DFT results

r²SCAN run on GaNiPtSc [P-6m2] finished: electronic density of states near the Fermi level (within about 0.2 eV) = 0.641 states/eV per atom